| compound | symmetry | functional | remark | result |
|---|---|---|---|---|
| NaBiCu2O4 | P4/mmm | r2SCAN+rVV10 | - | largest atomic magnetic moment 0.48 μ_B; magnetic polarization J 0.00 T; ferromagnetic stabilization energy relative to the lowest competing magnetic order -40 meV per magnetic atom |
| rhombohedral Fe7LaBa | No. 166 | r2SCAN | - | largest atomic magnetic moment 2.85 μ_B; magnetic polarization J 1.30 T; modulus of the electron spin polarization P(EF) 62 %; ferromagnetic stabilization energy relative to the lowest competing magnetic order 67 meV per magnetic atom |
| Yb7As3 | P63mc | r2SCAN | - | largest atomic magnetic moment 0.19 μ_B; magnetic polarization J 0.11 T; modulus of the electron spin polarization P(EF) 12 %; ferromagnetic stabilization energy relative to the lowest competing magnetic order 39.4 meV per magnetic atom |
| FePt2Cu | P4/mmm | r2SCAN+rVV10 | - | largest atomic magnetic moment 3.48 μ_B; magnetic polarization J 0.00 T; modulus of the electron spin polarization P(EF) 0.0 %; ferromagnetic stabilization energy relative to the lowest competing magnetic order -149 meV per magnetic atom |
| trigonal CrBaKF6 | No. 156 | r2SCAN+U | the magnetic order is undecided | largest atomic magnetic moment 2.40 μ_B; magnetic polarization J 0.28 T; ferromagnetic stabilization energy relative to the lowest competing magnetic order 0.0 meV per magnetic atom |
| cubic Mo2KF7 | No. 225 | HSE06 | - | largest atomic magnetic moment 1.71 μ_B; magnetic polarization J 0.00 T; ferromagnetic stabilization energy relative to the lowest competing magnetic order -135 meV per magnetic atom |
| orthorhombic CoNa2O3 | No. 63 | HSE06 | - | largest atomic magnetic moment 2.98 μ_B; magnetic polarization J 0.00 T; ferromagnetic stabilization energy relative to the lowest competing magnetic order -495 meV per magnetic atom |
| CrSbO3 | R-3 | r2SCAN+U | - | largest atomic magnetic moment 2.40 μ_B; magnetic polarization J 0.00 T; ferromagnetic stabilization energy relative to the lowest competing magnetic order -46 meV per magnetic atom |
| orthorhombic CrMn2LiO4 | No. 74 | r2SCAN+U | - | largest atomic magnetic moment 4.16 μ_B; magnetic polarization J 0.45 T; ferromagnetic stabilization energy relative to the lowest competing magnetic order -63 meV per magnetic atom |
| orthorhombic CoK2O3 | No. 63 | r2SCAN | - | largest atomic magnetic moment 2.75 μ_B; magnetic polarization J 0.00 T; ferromagnetic stabilization energy relative to the lowest competing magnetic order -390 meV per magnetic atom |
| triclinic Ag3F8 | No. 2 | r2SCAN | - | largest atomic magnetic moment 0.53 μ_B; magnetic polarization J 0.00 T; ferromagnetic stabilization energy relative to the lowest competing magnetic order -8 meV per magnetic atom |
| Ba3Cu6O8Br2 | P4/mmm | r2SCAN+rVV10 | - | largest atomic magnetic moment 0.60 μ_B; magnetic polarization J 0.00 T; modulus of the electron spin polarization P(EF) 0.0 %; ferromagnetic stabilization energy relative to the lowest competing magnetic order -38 meV per magnetic atom |
| monoclinic Fe2Mn5S8 | No. 6 | r2SCAN+rVV10 | the magnetic order is undecided | largest atomic magnetic moment 4.15 μ_B; magnetic polarization J 0.55 T; ferromagnetic stabilization energy relative to the lowest competing magnetic order -348 meV per magnetic atom |
| orthorhombic FeUSi | No. 62 | r2SCAN | the magnetic order is undecided | largest atomic magnetic moment 2.06 μ_B; magnetic polarization J 0.12 T; modulus of the electron spin polarization P(EF) 12 % |
| tetragonal MnIr2Ge | No. 139 | r2SCAN | - | largest atomic magnetic moment 3.73 μ_B; magnetic polarization J 0.00 T; modulus of the electron spin polarization P(EF) 0.0 %; ferromagnetic stabilization energy relative to the lowest competing magnetic order -58 meV per magnetic atom |
| TiN | Pm-3m | r2SCAN | - | largest atomic magnetic moment 0.35 μ_B; magnetic polarization J 0.15 T; modulus of the electron spin polarization P(EF) 23 %; ferromagnetic stabilization energy relative to the lowest competing magnetic order 19 meV per magnetic atom |
| tetragonal CoCr2H5 | No. 107 | r2SCAN | - | largest atomic magnetic moment 3.05 μ_B; magnetic polarization J 1.62 T; modulus of the electron spin polarization P(EF) 100 %; ferromagnetic stabilization energy relative to the lowest competing magnetic order 62 meV per magnetic atom |
| orthorhombic CoLiAsO4 | No. 74 | r2SCAN+U | - | largest atomic magnetic moment 2.61 μ_B; magnetic polarization J 0.00 T; ferromagnetic stabilization energy relative to the lowest competing magnetic order -9 meV per magnetic atom |
| orthorhombic Ir2Er6CaPo2 | No. 44 | r2SCAN | 4f moments left out | largest atomic magnetic moment 0.13 μ_B; magnetic polarization J 0.05 T; modulus of the electron spin polarization P(EF) 2 % |
| cubic ReK2I6 | No. 225 | r2SCAN | - | largest atomic magnetic moment 2.13 μ_B; magnetic polarization J 0.00 T; ferromagnetic stabilization energy relative to the lowest competing magnetic order -19 meV per magnetic atom |
| monoclinic Mn2U | No. 12 | r2SCAN | - | largest atomic magnetic moment 3.84 μ_B; magnetic polarization J 0.00 T; modulus of the electron spin polarization P(EF) 0.0 % |
| monoclinic Li6CuO10 | No. 8 | PBE | - | largest atomic magnetic moment 0.34 μ_B; magnetic polarization J 0.07 T; modulus of the electron spin polarization P(EF) 31 %; ferromagnetic stabilization energy relative to the lowest competing magnetic order -2 meV per magnetic atom |
| cubic IrNiSr2O6 | No. 225 | PBE | - | largest atomic magnetic moment 1.69 μ_B; magnetic polarization J 0.47 T; ferromagnetic stabilization energy relative to the lowest competing magnetic order 30 meV per magnetic atom |
| orthorhombic NiCeC2 | No. 38 | r2SCAN | - | largest atomic magnetic moment 0.76 μ_B; modulus of the electron spin polarization P(EF) 0.0 % |